DFT results

molybdenum silicide (MoSi) in P2₁3 was studied in r²SCAN, where its DOS near EF (about ±0.2 eV) equals 0.627 states/eV per atom.

CCeMo₂Si₂ in P4/mmm (+1.5% biaxial strain in the (110) plane) was studied in GGA-PBE (remark: doubtful), where its DOS near EF (about ±0.2 eV) equals 0.835 states/eV per atom.

the Ca-Ni compound CaNi₅ in P6/mmm was studied in GGA-PBE, where its DOS near EF (about ±0.2 eV) equals 1.202 states/eV per atom, its spin polarization near the Fermi level equals -55.51 % and its maximum local spin moment equals 0.499 Bohr magnetons.

Co₃GeHf₃Si₂ in P-6 was studied in WC, where its DOS near EF (about ±0.2 eV) equals 0.654 states/eV per atom.

zirconium hafnium sulfide (Zr₂HfS₆) in I4/mmm (at 6 GPa) was studied in r²SCAN, where its DOS near EF (about ±0.2 eV) equals 0.083 states/eV per atom.

the Fe-Pt-Ni compound FePtNi₆ in Fm-3m (-1% biaxial strain in the (111) plane) was studied in GGA-PBE, where its DOS near EF (about ±0.2 eV) equals 1.170 states/eV per atom, its spin polarization near the Fermi level equals -69.76 %, its maximum local spin moment equals 3.063 Bohr magnetons, its total energy per atom referenced to zero strain equals 3.144 meV per atom and its average in-plane stress (tensile positive) equals -4.424 GPa.

Cr3CoPdNi in P4mm was studied in GGA-PBE (remark: doubtful), where its DOS near EF (about ±0.2 eV) equals 1.265 states/eV per atom, its spin polarization near the Fermi level equals 10.19 % and its maximum local spin moment equals 2.369 Bohr magnetons.

AlB2-type NbB2 in P6/mmm (-1% uniaxial strain along [0001]) was studied in r²SCAN, where its DOS near EF (about ±0.2 eV) equals 0.325 states/eV per atom, its mean Fermi speed equals 8.550 10⁵ m/s, its total energy per atom referenced to zero strain equals 1.155 meV per atom and its uniaxial tensile stress (negative in compression) equals -3.576 GPa.

Within GGA-PBE, the Ag-Cu-Au-Sn compound AgCuAu₂Sn₂ in Immm (+2% biaxial strain in the (010) plane) is found to have a DOS near EF (about ±0.2 eV) of 0.368 states/eV per atom and an average in-plane stress (tensile positive) of 1.436 GPa.

Within vdW-DF-cx, calcium lead niobium oxide (CaPbNb₂O₆) in P4/mmm is found to have a DOS near EF (about ±0.2 eV) of 0.326 states/eV per atom.

Within PW91, the La-Au-Al compound LaAuAl₃ in I4mm (at 6 GPa) is found to have a DOS near EF (about ±0.2 eV) of 0.245 states/eV per atom.

the Ag-Au-Cu-Sn compound AgAuCuSn in P3m1 (-3% biaxial strain in the (0001) plane) was studied in r²SCAN, where its DOS near EF (about ±0.2 eV) equals 0.395 states/eV per atom, its mean Fermi speed equals 9.412 10⁵ m/s and its average in-plane stress (tensile positive) equals -2.618 GPa.

Within GGA-PBEsol, niobium tungsten telluride (NbWTe₄) in P-6m2 (+2% biaxial strain in the (0001) plane, other dimensions held) is found to have a DOS near EF (about ±0.2 eV) of 0.551 states/eV per atom.

Within r²SCAN, the Mn-Fe-Co-Ni compound MnFeCo₃Ni₃ in P-4m2 (-3% biaxial strain in the (001) plane, other dimensions held) is found to have a DOS near EF (about ±0.2 eV) of 0.617 states/eV per atom, a spin polarization near the Fermi level of -51.32 %, a maximum local spin moment of 3.495 Bohr magnetons, a total energy per atom referenced to zero strain of 30.64 meV per atom and an average in-plane stress (tensile positive) of -15.62 GPa.

Within r²SCAN, bismuth titanium aluminum oxide (Bi₂TiAlO₆) in Fm-3m (at 9 GPa) (remark: doubtful) is found to have a DOS near EF (about ±0.2 eV) of 0.337 states/eV per atom.

Ni2GeSi in Pmm2 (-1% uniaxial strain along [100]) was studied in GGA-PBEsol, where its DOS near EF (about ±0.2 eV) equals 0.319 states/eV per atom and its mean Fermi speed equals 5.741 10⁵ m/s.

Within GGA-PBE, strontium hafnium tantalum oxide (Sr₂HfTaO₆) in P4/mmm (+2.25% shear strain between [001] and [110]) is found to have a DOS near EF (about ±0.2 eV) of 0.209 states/eV per atom, a total energy per atom referenced to zero strain of 1.305 meV per atom and a τ_shear of 1.343 GPa.

Ti5C2N3 in I4/mmm (on the lattice of Hf5C2N3) was studied in GGA-PBE, where its DOS near EF (about ±0.2 eV) equals 0.469 states/eV per atom.

Within r²SCAN, FGaH₂ in P4/mmm is found to have a DOS near EF (about ±0.2 eV) of 0.052 states/eV per atom.

SrHgF3 in R3c was studied in GGA-PBEsol, where its DOS near EF (about ±0.2 eV) equals 0.376 states/eV per atom.

Within GGA-PBE, the Rh-Cu-Al compound RhCuAl₆ in P-6m2 (at 2.5 GPa) is found to have a DOS near EF (about ±0.2 eV) of 0.343 states/eV per atom.

copper zinc oxide (CuZnO₂) in P-4m2 (+3% biaxial strain in the (001) plane) was studied in r²SCAN, where its DOS near EF (about ±0.2 eV) equals 0.574 states/eV per atom.

Within r²SCAN, Pb2ZrTaO6 in P4/mmm (at 8 GPa) is found to have a DOS near EF (about ±0.2 eV) of 0.427 states/eV per atom.

titanium vanadium molybdenum carbide (TiVMoC₂) in R3m was studied in GGA-PBE, where its DOS near EF (about ±0.2 eV) equals 0.420 states/eV per atom, its Drude ħω_p (rms average over x, y and z) equals 4.056 eV, its intraband plasma energy for polarisation parallel to the basal plane equals 4.054 eV, its Drude plasma energy ħω_p along the c axis equals 4.059 eV, its direction-averaged ρλ equals 13.98 10⁻¹⁶ Ω m² and its bulk resistivity × MFP, basal plane equals 14.21 10⁻¹⁶ Ω m².